CHCHCHC adsorbed on O-precovered Ir(111) with 5.8 O atoms per nm², 1.03 nm² cell by rev-vdW-DF2 (remark: this method missed its lab check on clean surfaces) → formation energy relative to CH₄(g) and H₂(g) 4.18 eV, adsorption energy difference from the bare surface (positive if weaker) 0.64 eV
Ru(cyclo[CCHCHCHCHCH])(chd) adsorbed on Al/Ru-terminated RuAl(110), chd: 1,3-cyclohexadiene by RPBE//rev-vdW-DF2 (remark: the same calculation in rev-vdW-DF2 missed its lab check; an adsorbate's ring lies on the surface, and has nearly left its metal) → ΔE_f (vs. Ru(s), CH₄(g), H₂(g)) 14.71 eV
CHCHCHCHC adsorbed on Si-terminated Mo5Si3(110) by RPBE//rev-vdW-DF2 (remark: the same calculation in rev-vdW-DF2 missed its lab check) → formation energy relative to CH₄(g) and H₂(g) 6.99 eV
CH₂CH₂OH* on PF₃-precovered Rh(111), 3.0 PF₃ nm⁻², 1.01 nm² cell by r2SCAN+rVV10//rev-vdW-DF2 (remark: the same calculation in rev-vdW-DF2 missed its lab check on clean surfaces; the slab's lower magnetic state isn't used) → E_f [CH₄(g)/H₂O(g)/H₂(g) reference] 1.28 eV, adsorption energy difference from the bare surface (positive if weaker) -0.10 eV